Calculated properties

Q: What does r2SCAN+rVV10 give for a free-standing (101) film of 5 cation layers cut from tetragonal (P42/nmc) Hf0.5Zr0.5O2 (indexed on a 3.6 × 3.6 × 5.2 Å cell, Hf and Zr in alternate planes, with 4 × (O added as a peroxide) on each face per 45 Å² cell) (remark: not checked against measurements; it may have no barrier to the lower form; only metastable)?
A: The avg. bond length (cation layer no. 1 from the higher-vacuum-level surface) is 2.149 angstrom, the avg. bond length (cation layer no. 2 from the higher-vacuum-level surface) is 2.140 angstrom, the avg. bond length (cation layer no. 3 from the higher-vacuum-level surface) is 2.137 angstrom, the avg. bond length (cation layer no. 4 from the higher-vacuum-level surface) is 2.118 angstrom and the avg. bond length (cation layer no. 5 from the higher-vacuum-level surface) is 2.147 angstrom.

Task: estimate the LAK on r2SCAN geometries result for an O atom (bonded to 1 In and 2 Ga; 2.93 Å from the defect) at an O vacancy holding two H (charge +2; as one H on metal and a hydroxyl; the missing O was bonded to 3 In and 1 Zn; nearest metals In at 2.0 Å, In at 2.3 Å, In at 2.4 Å, Zn at 2.4 Å and Zn at 3.0 Å) in am-InGaZnO4 (remark: such values missed their lab check; a learned potential made the glass).
Answer: ¹⁷O quadrupole coupling constant (C_Q) -4.19 MHz

Q: What does r2SCAN give for layered hexagonal (held flat) GaN with Y on 41.7% of the cation sites (stress-free, one quasi-random Ga28Y20N48 cell) (remark: the same calculation in HSE06 missed its lab check)?
A: The calculated energy band gap (counting any defect levels) is 1.61 eV.

Q: What does a mean-field microkinetic model on RPBE//rev-vdW-DF2 (worse than guessing on published processes) give for RuSi deposition on (110)-oriented, Ru/Si-terminated CsCl-type RuSi by thermal ALD with RuF5, SiHCl3 and H2 dosed in that order (doses: 10 Pa for 2 s then 100 Pa for 10 s then 100 Pa for 10 s, with 5 s purges) (remark: this model missed its lab check; some by-products' volatility is assumed; saturation is unsure, as dense layers rebuild the surface; no growth of RuSi; that may be false, as this functional puts deposition too far uphill)?
A: The net number of Ru atoms deposited per unit area per cycle at 200 °C is 0.00 atoms/nm², the net number of Si atoms deposited per unit area per cycle at 200 °C is 0.00 atoms/nm², the net number of Ru atoms deposited per unit area per cycle at 300 °C is 0.00 atoms/nm², the net number of Si atoms deposited per unit area per cycle at 300 °C is 0.00 atoms/nm², the net number of Ru atoms deposited per unit area per cycle at 400 °C is 0.051 atoms/nm² and the net number of Si atoms deposited per unit area per cycle at 400 °C is 0.00 atoms/nm².

Q: What does transition-state theory on rev-vdW-DF2//r2SCAN+rVV10 give for the reaction Hf(NMe2)4 → HfC8H24N4(H)* (in which the surface's O-H bond parts, with what it took from the surface in brackets; Hf(NMe2)4 = tetrakis(dimethylamido)hafnium) at a full inhibitor layer of 1,2,4-triazole (bound by triazole + OH* → C2H2N3* + H2O; 4.2 per nm²), less one molecule per cell, on OH-terminated amorphous HfO2 (6.7 OH nm⁻²) (10 Pa gas pressure, 1.19 nm² cell) (remark: not checked against measurements; one patch of a glass that a learned potential made; other bonds change too; the product can fall back, so it assumes a further step that takes 1 s; with estimated vibrations)?
A: The log10 of the net rate per site in s⁻¹ at 150 °C, ignoring competing reactions is -0.8, the log10 of the net rate per site in s⁻¹ at 250 °C, ignoring competing reactions is -4.6 and the log10 of the net rate per site in s⁻¹ at 350 °C, ignoring competing reactions is -7.2.

Task: estimate the PBE0-D3(BJ)//ωB97X-D3(BJ) result for dissociative ionization of gaseous ReO2F into ReO2 + F⁺ + 2 e⁻ by electron impact (remark: not checked against measurements).
Answer: thermochemical threshold at 0 K 23.27 eV

Q: What does ωB97M-V//ωB97X-D3(BJ) give for bond cleavage in gaseous Sc(SiH3)Cl2⁻ yielding Sc(SiH3)Cl⁻ and a neutral Cl atom (remark: not checked against measurements; spin-contaminated)?
A: The dissociation energy (T = 0 K) is 5.63 eV.

Task: estimate the RPBE//rev-vdW-DF2 result for the reaction dmpd* → CH3C(CH)CHC(CH2)CH3* + H* on Ru(0001) (dmpd: 2,4-dimethylpentadienyl) (remark: not checked against measurements).
Answer: ΔE_rxn (species adsorbed separately) -0.43 eV

Task: estimate the r2SCAN ΔSCF on r2SCAN+rVV10 geometries result for a C atom (in C6H16HfN2; bonded to 3 H and N; one of 2 alike) of the adsorbed product of the step O-Hf(NEtMe)3* + H → O-Hf(NEtMe)2* + HNEtMe (earlier: Hf(NEtMe)4 binds at O-H and loses NEtMe as HNEtMe) on (101) surface of α-cristobalite SiO2 with a single-silanol density of 4.9 nm⁻² (at a coverage of 0.61/nm²) (remark: not checked against measurements; the product may have lower forms).
Answer: C 1s binding energy shift vs. C bound to 3 H and N in gaseous TEMAH 0.15 eV, initial-state C 1s binding energy shift with respect to C bound to 3 H and N in gaseous TEMAH 0.51 eV and relaxation contribution to the C 1s chemical shift, referenced to C bonded to 3 H and one N in the free Hf(NEtMe)4 molecule -0.36 eV

Q: What does CCSD(T)//ωB97X-D3(BJ) give for the gas-phase dissociative electron attachment e⁻ + SiH2(NH2) → SiH2⁻ + NH2 (remark: not checked against measurements)?
A: The thermochemical threshold at 0 K is 2.34 eV.

Q: What does r2SCAN give for interstitial N at the I2 stacking fault on (0001) in Zr [P63/mmc] (remark: not checked against measurements)?
A: The defect–fault interaction energy at the energetically preferred fault site, negative if attractive is -0.014 eV.

Task: estimate the scalar-relativistic Hartree-Fock result for an isolated Cd⁰–Os⁰ atom pair (zero of energy at infinitely separated atoms, lowest electronic state obtained) (remark: not checked against measurements).
Answer: pair potential V(r) at r = 0.9 Å 442.9 eV and pair potential V(r) at r = 1 Å 276.8 eV